Calculated properties

ordered Mg0.75Zn0.25S in Pm-3m, no. 221, at a pressure of 6 GPa
functional: PET-OMat-S (machine-learned potential)
ΔH relative to R-3m: -5.34 meV/atom

TaCo3 in P3m1, no. 156, at a pressure of 5 GPa
functional: EAM (force field)
ΔH relative to R-3m: 63.53 meV/atom

CuAu-ordered Ga0.5Al0.5N, at a pressure of 12 GPa
functional: WC
remark: doubtful: it includes the strain energy of another functional's geometry
ΔH relative to R-3m: -138.1 meV/atom

wurtzite GaSb in P63mc, at 2 GPa
functional: r2SCAN
ΔH relative to R-3m: -483.2 meV/atom